Calculations on Sr3Pt4Ga4 in I-43m, cubic with r2SCAN yield a perceptual lightness L* of 73, an a* value of 3, a yellowness (b*) of 11 and a CIELAB chroma C* of 12. Calculations on Y2NbRu5B2 in P4/mbm, tetragonal with r2SCAN yield a perceptual lightness L* of 77, an a* value of -2, a yellowness (b*) of -3 and a CIELAB chroma C* of 4. With r2SCAN, we obtain for Sr3Ag2Zn9 in Immm, orthorhombic a perceptual lightness L* of 85, an a* value of 3, a yellowness (b*) of 2 and a CIELAB chroma C* of 3. Calculations on Y6Bi3SbTe2 in C2/m, monoclinic with r2SCAN+rVV10 yield a perceptual lightness L* of 67, an a* value of -2, a yellowness (b*) of -2 and a CIELAB chroma C* of 2. Calculations on NaLi4Cu3F12 in Im-3, cubic with r2SCAN yield a perceptual lightness L* of 36, an a* value of -4, a yellowness (b*) of 3 and a CIELAB chroma C* of 5. Calculations on Zr4Rh3Pt in Pm, monoclinic with r2SCAN yield a perceptual lightness L* of 77, an a* value of 1, a yellowness (b*) of 0.00 and a CIELAB chroma C* of 1. Calculations on Ti6CO2N3 in C2/m, monoclinic with r2SCAN yield a perceptual lightness L* of 85, an a* value of -2, a yellowness (b*) of 18 and a CIELAB chroma C* of 18. With r2SCAN, we obtain for TbB6 in Pm-3m a perceptual lightness L* of 42, an a* value of 7, a yellowness (b*) of -25 and a CIELAB chroma C* of 26. With r2SCAN, we obtain for Ca3Pd7In2 in R-3m, rhombohedral a perceptual lightness L* of 81, an a* value of -1, a yellowness (b*) of 4 and a CIELAB chroma C* of 4. With r2SCAN, we obtain for Mg6Rh2Cu in P-3m1, trigonal a perceptual lightness L* of 77, an a* value of 2, a yellowness (b*) of -3 and a CIELAB chroma C* of 4. Calculations on Y4RuPt in C2/c, monoclinic with r2SCAN yield a perceptual lightness L* of 74, an a* value of 2, a yellowness (b*) of -1 and a CIELAB chroma C* of 2. Calculations on Nb4GaC2 in Cmcm, orthorhombic with r2SCAN yield a perceptual lightness L* of 77, an a* value of 1, a yellowness (b*) of 4 and a CIELAB chroma C* of 4. Calculations on YZn11Si in C2/m with r2SCAN yield a perceptual lightness L* of 87, an a* value of -1, a yellowness (b*) of -1 and a CIELAB chroma C* of 1. Calculations on Au2InSnBi in C2/m, monoclinic with r2SCAN+rVV10 yield a perceptual lightness L* of 87, an a* value of 0.00, a yellowness (b*) of 1 and a CIELAB chroma C* of 1. Calculations on La2Ni2Ru in C2/c, monoclinic with r2SCAN yield a perceptual lightness L* of 80, an a* value of 1, a yellowness (b*) of 2 and a CIELAB chroma C* of 2. With r2SCAN, we obtain for BaHg2 in P6/mmm, hexagonal a perceptual lightness L* of 76, an a* value of 5, a yellowness (b*) of 14 and a CIELAB chroma C* of 15.